Calculated properties

optPBE-vdW predicts that GaInCuAuTe2Se2 (P1, no. 1) has an energy of mixing from AuCuInGaTe4 and AuCuInGaSe4 in the I-4 structure of 6.190 meV/atom. r²SCAN+D3(BJ) gives VZrBr6 (P-31m, no. 162) (P = 1.5 GPa) a volume of 27.8 Å³ per atom.